Calculated properties

When a neutral Vac_Si center (site 1 of 5) in ordered Ge0.2Si0.8 (space group I-4m2) (50-atom supercell, Si-rich conditions) is calculated with LDA (remark: doubtful: it includes the strain energy of another functional's geometry), the formation enthalpy is 3.6 eV.
When a neutral S_Se center (site 2 of 5) in ordered W0.6Mo0.4SSe (space group Cm) (calculated in a cell of 30 atoms) is calculated with r2SCAN+D3(BJ), the mean outward relaxation of the nearest neighbours around the defect is -0.008 Å and the greatest distance moved by any host atom is 0.045 Å.
We ran r2SCAN on a P_Si center in a sheet of SiC (P doping level: 4.17%) and found that its E_vac − E_CBM is 2.6 eV.
When the ordered Hg0.6Zn0.4Te (010) surface (space group Imm2) (thickness t = 11.2 Å) is calculated with LDA, the ionisation energy is 5.2 eV.
We ran r2SCAN on Zr3Ta5C8 (space group C2/m) and found that its density of states within about 0.4 eV of the Fermi energy is 0.261 states/eV per atom.
When MnPt6Zn5 (space group Cmmm) is calculated with PBEsol (remark: not the ground state), the lattice parameter a is 4.002 Å, the unit cell dimension b is 12.00 Å, the cell length c is 6.994 Å, the ρ is 15.34 g/cm^3, the average nearest-neighbour interatomic distance is 2.652 Å and the minimum nearest-neighbour distance is 2.647 Å.
When the (010) surface of CdZn2O3 (space group Cc) (10.1 Å film) is calculated with r2SCAN, the E_vac − E_CBM is 4.7 eV.
We ran LDA on the ordered Ge0.6Si0.4 (001) surface (space group I41/amd) (20.9-Å-thick slab passivated with hydrogen) and found that its calculated lowest direct bandgap is 0.668 eV.
We ran SOGGA on BeZn2STe2 (space group P63mc) and found that its elastic modulus C13 is 34.71 GPa, its elastic modulus C33 is 133.2 GPa, its elastic modulus C44 is 23.10 GPa, its νH is 0.293, its longitudinal acoustic velocity (polycrystalline average) is 4.408 km s⁻¹ and its S-wave velocity of the polycrystalline material is 2.384 km s⁻¹.
We ran r2SCAN on a neutral Vac_Al center (10-fold site) in Y3Ru2Al9 (space group Immm) (calculated in a cell of 42 atoms) and found that its density of states within about 0.4 eV of the Fermi energy is 0.444 states/eV per atom.
When Sn4BiAsP (space group P21/m) is calculated with PBEsol+D3(BJ), the density of states within about 0.4 eV of the Fermi energy is 0.410 states/eV per atom.
When Zr3Se4 (space group C2/m) is calculated with PET-MAD-S 1.6 (machine-learned potential), the formation energy from the elements is -1.5 eV/atom.
We ran r2SCAN+SOC on Na2PtTe2 (space group Cmc21) and found that its calculated energy gap is 0.9 eV.
We ran r2SCAN+D4 on a C_N center in Al2NP (space group R3m) (site fraction 1/7) and found that its calculated highest occupied to lowest unoccupied eigenvalue gap is 0.000 eV.
We ran HSE06 on Co4Pd (space group R-3m) (remark: doubtful: it includes the strain energy of another functional's geometry) and found that its formation energy from the elements is 0.0 eV/atom.
We ran r2SCAN on a Ta_Mo center in InMoO4F (space group C2/m) (site fraction 1/4) and found that its cell spin magnetic moment is 1 Bohr magnetons and its max. atomic spin moment ms is 0.324 Bohr magnetons.